First-principles data

Crystal; Symmetry; System; Theory; a-axis lattice constant [Å]; c lattice constant [Å]; avg. dopant–NN distance (4 neighbors) [Å]; Change in cell volume per atom [%]
tetragonal AgIn3Sb2Te2; P-4m2, No. 115; Al substitutional on In (Al_In) (next to 2 Sb and 2 Te), on 1 of 12 sublattice sites; DFT-r2SCAN; 4.587; 13.03; 2.684; -1.217